Computed values

Formula; Space group; System; Method; Result
samarium cuprate; #64; -; derived from the RPA on the spins' coupling (on r2SCAN+U's orbitals); lead of the best antiparallel order over parallel spins by the RPA 215 meV per magnetic atom
RuFeV2As2; #11; spin-paired calculation; r2SCAN meta-GGA; volume 13.3 Å³/atom